compound & system & functional & remark & stable charge with the Fermi level at the VBM of Si [e] & stable charge with the Fermi level at the CBM of Si [e] \\
\hline
regular Si-Si bond with added N near the interface of nitrided SiO2 on Si(001) & d_int = 1.2 Å (in Si, from interface #1) & TASK & one site in one model; shallow levels aren't counted & 0.00 & -1 \\